Simulation summary

PET-OMat-S (machine-learned potential) gives vanadium substituting for chromium (site 3 of 3) in Cr7Mo (R-3m) (1 of 28 replaced) a substitutional energy of -0.36 eV.
HSE06 predicts that a Ga_B center in Ir2SrB2 (Fddd) (1 of 12 replaced) has a substitutional energy of 0.92 eV.
PET-MAD-S 1.6 (machine-learned potential) gives a Hf_Zr center (8-fold site) in Ir3Zr5 (P6_3/mcm) (1 of 20 replaced) a substitutional energy of -0.09 eV.
HSE06 gives a Nb_Hf center in TiHfGe (P4/nmm) (1 of 8 replaced) a substitutional energy of 0.51 eV.
HSE06 predicts that a Sb_Zn center (site 4 of 5) in ordered Mg0.125Hg0.25Zn0.625S (P3m1) (1 of 15 replaced) has a substitutional energy of 3.48 eV.
MACE-MPA-0 (machine-learned potential) predicts that an Ag_Pb center (next to 1 S and 5 Se) in ordered PbSe0.5S0.5 (P4/nmm) (1 of 16 replaced) has a substitutional energy of 1.07 eV.
r2SCAN predicts that Bi substituting for Sb (next to 4 In) in In5AlP3Sb3 (Cm) (1 in 9) has a substitutional energy of 0.51 eV.
PET-OMat-S (machine-learned potential) predicts that an Ag_Pd center (next to 6 Au, 2 Cr and 4 Pd) in Au2Pd3Cr (P2/m) (1 of 12 replaced) has a substitutional energy of 0.21 eV.
PBEsol predicts that a Zn_Cu center (10-fold site) in Al5Cu3Ir2 (C2/m) (1 of 12 replaced) has a substitutional energy of 0.19 eV.
PET-OMat-S (machine-learned potential) predicts that a Zn_Pt center in PtMoHf2 (Fm-3m) (1 of 8 replaced) has a substitutional energy of 1.99 eV.
SevenNet-0 (machine-learned potential) gives a Ce_Ti center in osbornite (titanium(III) nitride) (1 of 16 replaced) a substitutional energy of 2.05 eV.
PET-OMat-S (machine-learned potential) gives a Sn_As center in CdNa4As2 (R-3m) (1 of 14 replaced) a substitutional energy of 1.42 eV.
r2SCAN gives a Cd_Pd center in Cu2PdHf2 (P4/mbm) (1 of 6 replaced) a substitutional energy of 0.90 eV.
PET-OMat-S (machine-learned potential) gives a Cd_Si center (10-fold site) in pentatantalum trisilicide (Fmmm) (1 of 12 replaced) a substitutional energy of 2.46 eV.
r2SCAN+SOC predicts that Al substituting for Zn (3-fold site) in Y2Zn5Si (P21/m) (1 in 20) (remark: doubtful: it includes the strain energy of another functional's geometry) has a substitutional energy of -0.18 eV.
PBEsol predicts that an Y_Ba center in LaBaF5 (C2/c) (1 of 6 replaced) has a substitutional energy of 2.72 eV.
HSE06 predicts that a Sb_Se center (site 2 of 2) in ordered Cd0.4Hg0.6S0.6Se0.4 (Imm2) (1 of 6 replaced) has a substitutional energy of 2.18 eV.
SevenNet-l3i5 (machine-learned potential) gives a Te_Sb center (site 3 of 3) in Ga7AsSb6 (Imm2) (1 of 12 replaced) a substitutional energy of -0.16 eV.
r2SCAN gives a Ga_Si center in RhLa2Si3 (P6/mmm) (1 of 12 replaced) a substitutional energy of 0.43 eV.
HSE06+D3(BJ) predicts that Cl substituting for S (site 2 of 7) in Ta3WS7Se (Cm) (1 in 21) has a substitutional energy of -0.54 eV.
LDA predicts that Ni substituting for Ag in Mg4Pt2Ag (R-3m) (1 in 4) (remark: doubtful: it includes the strain energy of another functional's geometry) has a substitutional energy of 0.44 eV.
PET-OMat-S (machine-learned potential) gives a Pt_Ni center in trinickel silicide (P6_3/mmc) (1 of 18 replaced) a substitutional energy of 0.15 eV.
r2SCAN gives a Hg_Au center in Bi6AuPd3Sb2 (R-3) (1 of 4 replaced) a substitutional energy of 0.68 eV.
r2SCAN predicts that a Cr_Rh center in L12 Rh3Ta (Pm-3m) (1 of 24 replaced) has a substitutional energy of 0.90 eV.
r2SCAN+D3(BJ) predicts that a Zr_Hf center in HfAt4 (P-1) (1 of 6 replaced) has a substitutional energy of -0.25 eV.
r2SCAN predicts that a Sb_P center in IrFeCaP2 (I-4m2) (1 of 10 replaced) (remark: doubtful: the cells may differ in a second way, such as a distortion that only some of them made, so their differences needn't come from the stated change) has a substitutional energy of 1.65 eV.
r2SCAN+SOC gives an I_Se center in ordered HgS0.5Se0.25Te0.25 (Pmm2) (1 of 4 replaced) (remark: doubtful: it includes the strain energy of another functional's geometry) a substitutional energy of 0.21 eV.
MACE-MPA-0 (machine-learned potential) gives an O_C center in TaTiCN (R3m) (1 of 7 replaced) a substitutional energy of -2.44 eV.
PBEsol predicts that P substituting for Se (site 3 of 3) in La6GeSe5 (C2/m) (1 in 15) has a substitutional energy of 0.71 eV.
LDA gives Au substituting for Ag in CaAg2Zn2 (I4/mmm) (1 in 10) (remark: doubtful: it includes the strain energy of another functional's geometry) a substitutional energy of -0.62 eV.
GAM predicts that an Au_Pt center in ZnPt2MgBa (I-4m2) (1 of 10 replaced) (remark: doubtful: it includes the strain energy of another functional's geometry) has a substitutional energy of 0.36 eV.
r2SCAN predicts that an Ag_Ir center (next to 6 Ir and 6 Ta) in Ir5Ta4 (I4/mmm) (1 of 15 replaced) has a substitutional energy of 2.66 eV.